Simulation summary

We ran r2SCAN meta-GGA on La2W4SiGe3C2 [I4mm] (-1.6% uniaxial strain along [110]) and found that its lowest zone-centre optic mode frequency (negative when imaginary) is 74.75 cm⁻¹.

When Ga3P2As [I-4m2] (-3% biaxial strain in the (001) plane) is calculated with r2SCAN meta-GGA, the lowest zone-centre optic mode frequency (negative when imaginary) is 84.95 cm⁻¹.

We ran r2SCAN meta-GGA on BaSr$_2$NiO$_4$ [C2/c] (P = 2.5 GPa) and found that its lowest zone-centre optic mode frequency (negative when imaginary) is -276.3 cm⁻¹.

When Cs$_3$Au$_3$P$_2$ [R-3m] (under uniaxial strain of +2.25% in the [11-20] direction, other dimensions fixed) is calculated with HSE06 hybrid DFT, the lowest zone-centre optic mode frequency (negative when imaginary) is 24.50 cm⁻¹.

We ran N12 on FrCs3Br4 [Cmmm] and found that its lowest zone-centre optic mode frequency (negative when imaginary) is 20.99 cm⁻¹, its average ε$_∞$ is 2.488 and its orientationally averaged refractive index in the long-wavelength limit is 1.577.

When Ta$_3$W$_2$N$_5$ [P-6m2] is calculated with SevenNet-0 (machine-learned potential), the lowest zone-centre optic mode frequency (negative when imaginary) is 48.73 cm⁻¹.

When Hf$_3$SSe$_2$Te$_3$ [P3m1] ((0001) biaxial strain, ε$_∥$ = -4.5%, ε$_⊥$ = 0) is calculated with rVV10, the lowest zone-centre optic mode frequency (negative when imaginary) is 22.02 cm⁻¹.

When BaIrPdO6 [P312] (-1.6% biaxial strain in the (0001) plane) is calculated with DFT (PBEsol), the lowest zone-centre optic mode frequency (negative when imaginary) is 87.67 cm⁻¹.

We ran r²SCAN+D3(BJ) on TeOF$_2$ [P1] and found that its lowest zone-centre optic mode frequency (negative when imaginary) is 127.7 cm⁻¹.

When La$_6$As$_2$PSb$_3$ [C2/m] is calculated with MACE-MPA-0 (machine-learned potential), the lowest zone-centre optic mode frequency (negative when imaginary) is 74.22 cm⁻¹.

We ran DFT (PBEsol) on Al$_2$GeTe [I-42d] and found that its lowest zone-centre optic mode frequency (negative when imaginary) is 65.92 cm⁻¹, its mean κ$_{lat}$ (T = 300 K) is 18.80 W/(m K), its phonon thermal conductivity perpendicular to the c-axis at 300 K is 19.13 W/(m K), its κ$_{ph}$ ∥ c at 300 K is 18.12 W/(m K) and its direction-averaged lattice contribution to the thermal conductivity at 300 K with every element isotopically pure is 19.62 W/(m K).

We ran DFT-LDA on pilsenite (Bi$_4$Te$_3$) (P = 1.5 GPa) and found that its lowest zone-centre optic mode frequency (negative when imaginary) is 35.33 cm⁻¹.

We ran HSE06 hybrid DFT on Hf$_2$CrPd [Fm-3m] and found that its lowest zone-centre optic mode frequency (negative when imaginary) is 149.4 cm⁻¹.

When CsNa2Bi [Pmmn] (-1% uniaxial strain along [010]) is calculated with DFT (PBEsol), the lowest zone-centre optic mode frequency (negative when imaginary) is 37.97 cm⁻¹.

When Al$_5$BN$_6$ [P31m] (+3% axial strain in the [0001] direction) is calculated with r2SCAN meta-GGA, the lowest zone-centre optic mode frequency (negative when imaginary) is 260.4 cm⁻¹, the mean κ$_{lat}$ (T = 300 K) is 109.7 W/(m K), the phonon thermal conductivity perpendicular to the c-axis at 300 K is 110.7 W/(m K), the κ$_{ph}$ ∥ c at 300 K is 107.7 W/(m K) and the direction-averaged lattice contribution to the thermal conductivity at 300 K with every element isotopically pure is 110.3 W/(m K).

When Zr$_2$InS [R3m] is calculated with DFT (PBEsol), the lowest zone-centre optic mode frequency (negative when imaginary) is 84.78 cm⁻¹, the ab-plane electron-phonon resistivity at 300 K is 28.10 micro-ohm cm, the phonon contribution to the c-axis resistivity at 300 K is 92.21 micro-ohm cm, the λ$_e$-ph is 0.393 and the electron mean free path at 300 K is 4.866 nm.

We ran r²SCAN+rVV10 on HfZrMoTe$_6$ [P3m1] and found that its lowest zone-centre optic mode frequency (negative when imaginary) is 20.87 cm⁻¹.

When B$_2$Al$_4$P$_5$As [P3m1] is calculated with PET-OMAD-S (machine-learned potential), the lowest zone-centre optic mode frequency (negative when imaginary) is 55.88 cm⁻¹.

When BaMg$_2$Sb$_2$ [I4/mmm] is calculated with r2SCAN meta-GGA, the lowest zone-centre optic mode frequency (negative when imaginary) is 50.11 cm⁻¹, the mean κ$_{lat}$ (T = 300 K) is 1.873 W/(m K), the phonon thermal conductivity perpendicular to the c-axis at 300 K is 2.237 W/(m K), the κ$_{ph}$ ∥ c at 300 K is 1.146 W/(m K) and the direction-averaged lattice contribution to the thermal conductivity at 300 K with every element isotopically pure is 1.975 W/(m K).

When CdSnO$_2$ [I-42d] (at the lattice parameters of CdZnO$_2$) is calculated with DFT (PBEsol), the lowest zone-centre optic mode frequency (negative when imaginary) is -194.2 cm⁻¹.

When Cs$_2$LiInCl$_6$ [Fm-3m] (P = 1 GPa) is calculated with DFT (PBEsol), the lowest zone-centre optic mode frequency (negative when imaginary) is 54.62 cm⁻¹, the average ε$_∞$ is 3.303, the orientationally averaged refractive index in the long-wavelength limit is 1.817 and the refractive index difference n$_e$ − n$_o$ is 0.000.

When Ba$_2$TlVO$_6$ [I4/m] is calculated with r2SCAN meta-GGA (remark: doubtful), the lowest zone-centre optic mode frequency (negative when imaginary) is 37.39 cm⁻¹, the average ε$_∞$ is 6.346 and the orientationally averaged refractive index in the long-wavelength limit is 2.519.

When WVC2 [Amm2] is calculated with PET-OMat-S (machine-learned potential), the lowest zone-centre optic mode frequency (negative when imaginary) is 170.3 cm⁻¹.

We ran PET-MAD-S 1.6 (machine-learned potential) on W$_2$Mo$_2$Si$_7$Ge [I4mm] (P = 3 GPa) and found that its lowest zone-centre optic mode frequency (negative when imaginary) is 152.3 cm⁻¹.

We ran PET-OMat-S (machine-learned potential) on TiMo$_7$ [P4/mmm] and found that its lowest zone-centre optic mode frequency (negative when imaginary) is 144.9 cm⁻¹.

When InGa$_4$P$_2$As$_3$ [R3m] (P = 2 GPa) is calculated with HSE06 hybrid DFT, the lowest zone-centre optic mode frequency (negative when imaginary) is 43.76 cm⁻¹.

When Ta$_2$W$_3$C$_5$ [Amm2] is calculated with DFT (PBEsol), the lowest zone-centre optic mode frequency (negative when imaginary) is 128.9 cm⁻¹, the λ$_e$-ph is 0.529 and the electron mean free path at 300 K is 4.511 nm.

We ran PET-OMat-S (machine-learned potential) on CdPdAu6 [I4/mmm] (at 4 GPa) and found that its lowest zone-centre optic mode frequency (negative when imaginary) is 52.65 cm⁻¹.

We ran PET-OMat-S (machine-learned potential) on FeGa2Te4 [P-42m] (-2.4% uniaxial strain along [001]) (remark: not the ground state) and found that its lowest zone-centre optic mode frequency (negative when imaginary) is 51.17 cm⁻¹.

When Hf$_2$GeS$_4$Se$_2$ [Cm] (under uniaxial strain of -1.5% in the [010] direction, other dimensions fixed) is calculated with SevenNet-0+D3(BJ) (machine-learned potential), the lowest zone-centre optic mode frequency (negative when imaginary) is 52.84 cm⁻¹.

We ran r2SCAN meta-GGA on HgCd$_3$Se$_2$Te$_2$ [Cmm2] and found that its lowest zone-centre optic mode frequency (negative when imaginary) is 17.65 cm⁻¹, its mean κ$_{lat}$ (T = 300 K) is 1.248 W/(m K) and its direction-averaged lattice contribution to the thermal conductivity at 300 K with every element isotopically pure is 1.254 W/(m K).

We ran DFT (PBEsol) on ZnSc$_2$SnN$_4$ [I-4] and found that its lowest zone-centre optic mode frequency (negative when imaginary) is 151.6 cm⁻¹, its average ε$_∞$ is 6.798, its orientationally averaged refractive index in the long-wavelength limit is 2.607 and its refractive index difference n$_e$ − n$_o$ is 0.003.